First-principles data

B_Al defect in the topmost plane of the Al-terminated (100) surface of NiAl by RPBE on rescaled rev-vdW-DF2 geometries (remark: the same calculation in rev-vdW-DF2 missed its lab check on pure metals) -> segregation energy relative to the equivalent site 5.7 Å below the surface (negative if this site is favored) -1.20 eV
cadmium(II) selenide (space group P63mc), I substituting for Se at the I2 intrinsic stacking fault on (0001), in the q = +1 charge state by PBEsol on rescaled r2SCAN geometries (VASP) (remark: not checked against measurements; uncertain by about 0.01 eV from the potential step across the fault) -> dopant segregation energy at the site closest to the fault plane, taken from the side of the polar fault with the lower dopant energy, negative values meaning segregation is favored 0.019 eV, dopant segregation energy at the most favorable site near the fault, taken from the side of the polar fault with the lower dopant energy, negative values meaning segregation is favored 0.004 eV
titanium (space group P63/mmc), Fe_Ti at the unstable stacking fault along the 1/3[-12-10] slip path on (10-10) by PBEsol on r2SCAN geometries (remark: not checked against measurements; this method finds another magnetic state) -> E_seg at the site nearest the fault plane, negative for binding -0.062 eV, ΔE_seg (most favorable site near the fault, negative = segregation favored) -0.323 eV